Computed values

Q: What does r2SCAN give for Pb$_\text{Al}$ in ordered In$_{1.5}$Al$_{0.5}$O$_{3}$ (R3) (1 out of 4) (remark: doubtful)?
A: The cell spin magnetic moment is 0.481 μB and the maximum local spin moment is 0.096 μB.

Q: What does PBE+D3(BJ) give for As$_\text{S}$ in ordered In$_{0.5}$Ga$_{0.5}$S$_{0.25}$Se$_{0.75}$ (P3m1) (1 out of 4) (remark: doubtful: the moment doesn't fit the electron count, so bands are partly filled on this k-mesh)?
A: The cell spin magnetic moment is 0.555 μB and the maximum local spin moment is 0.056 μB.

Q: What does PBEsol give for neutral V$_\text{C}$ in magnesite (CMgO$_{3}$) (30 atoms/cell)?
A: The cell spin magnetic moment is 4 μB and the maximum local spin moment is 1.028 μB.

Q: What does r2SCAN give for N$_\text{O}$ (next to 1 Ti and 2 Zr) in ordered Zr$_{0.5}$Ti$_{0.5}$O$_{2}$ (Pmc2$_{1}$) (1 out of 16)?
A: The cell spin magnetic moment is 1 μB and the maximum local spin moment is 0.599 μB.

Q: What does PBE give for neutral H$_\text{i}$ in CaMo$_{2}$O$_{8}$Pb (I$\bar{4}$) (24 atoms/cell)?
A: The cell spin magnetic moment is 1 μB and the maximum local spin moment is 0.872 μB.

Q: What does LAK give for neutral V$_\text{I}$ in vacancy-ordered double perovskite I$_{6}$PtRb$_{2}$ (36 atoms/cell)?
A: The cell spin magnetic moment is 1 μB and the maximum local spin moment is 0.383 μB.

Q: What does HSE06+D3(BJ) give for Sb$_\text{S}$ in ordered CdS$_{0.5}$Te$_{0.5}$ (P3m1) (ε$_{biaxial}$ = +3%, strain plane (0001) in the ordered-cell basis, Sb doping level 16.7%) (remark: doubtful)?
A: The cell spin magnetic moment is 0.499 μB and the maximum local spin moment is 0.061 μB.

Q: What does PBE give for H$_\text{O}$ (site 3 of 3) in O$_{2}$Ti (C222$_{1}$) (1 out of 24) (remark: doubtful: the moment doesn't fit the electron count, so bands are partly filled on this k-mesh)?
A: The cell spin magnetic moment is 0.882 μB and the maximum local spin moment is 0.128 μB.

Task: estimate the PBE+D3(BJ) result for Al$_\text{Si}$ in 3C-CSi (F$\bar{4}$3m) (1 out of 16) (remark: doubtful).
Answer: cell spin magnetic moment 0.199 μB and maximum local spin moment 0.016 μB

Task: estimate the PBE+D4 result for Hg substituting for Ga (site 3 of 4) in Ga4Te2SeS (P3m1) (6.25% Hg) (remark: doubtful: the moment doesn't fit the electron count, so bands are partly filled on this k-mesh).
Answer: cell spin magnetic moment 0.553 μB and maximum local spin moment 0.053 μB

Task: estimate the PBE result for Sn$_\text{Ga}$ in CdGaInSe$_{4}$ (I$\bar{4}$) (1 out of 5) (remark: doubtful: the moment doesn't fit the electron count, so bands are partly filled on this k-mesh).
Answer: cell spin magnetic moment 0.750 μB and maximum local spin moment 0.100 μB

Task: estimate the PBE result for Ge$_\text{N}$ (site 2 of 2) in beta-N$_{4}$Si$_{3}$ (1 out of 16) (remark: doubtful).
Answer: cell spin magnetic moment 0.374 μB and maximum local spin moment 0.065 μB

Q: What does LDA give for N$_\text{O}$ (site 2 of 2) in MgOSe (R3) (1 out of 8) (remark: doubtful)?
A: The cell spin magnetic moment is 0.000 μB and the maximum local spin moment is 0.000 μB.

Task: estimate the PBEsol+D3 result for a neutral Si vacancy in SnSiO4 (P-421m) (24-atom cell).
Answer: cell spin magnetic moment 3.969 μB and maximum local spin moment 0.575 μB

Q: What does revPBE give for a vanadium dopant on a titanium site (site 2 of 2) in ordered Ba$_{0.5}$Sr$_{0.5}$TiO$_{3}$ (Pm) (with 25% vanadium) (remark: doubtful: the moment doesn't fit the electron count, so bands are partly filled on this k-mesh)?
A: The cell spin magnetic moment is 0.880 μB and the maximum local spin moment is 0.636 μB.

Task: estimate the LDA result for Sn$_\text{P}$ (site 1 of 2) in AlGa$_{2}$N$_{2}$P (Cm) (1 out of 6) (remark: doubtful).
Answer: cell spin magnetic moment 0.323 μB and maximum local spin moment 0.101 μB